First-principles data

Task: estimate the r2SCAN result for Ti₃Ga₂N (P4₁32).
Answer: reflectivity for light of wavelength 450 nm 47 %, reflectivity for light of wavelength 550 nm 51 %, reflectivity for light of wavelength 633 nm 46 % and reflectivity for light of wavelength 650 nm 46 %

Task: estimate the r2SCAN result for Ni₄PtGa (Imma).
Answer: Ni-3d N(EF) per eV per Ni atom 1.02, Pt-5d N(EF) per eV per Pt atom 0.58, Ga-4s N(EF) per eV per Ga atom 0.044 and Ga-4p N(EF) per eV per Ga atom 0.19

Task: estimate the r2SCAN result for skutterudite Co₂Ge₃Te₃.
Answer: mean atomic volume 20.7 Å3/atom

Task: estimate the r2SCAN result for SrCaZnSi₃ (Fmmm).
Answer: ε2^inter(0.5 eV) 21, ε2^inter(0.75 eV) 19, ε2^inter(1 eV) 13, ε2^inter(1.25 eV) 12, ε2^inter(1.5 eV) 7.9 and ε2^inter(2 eV) 5.3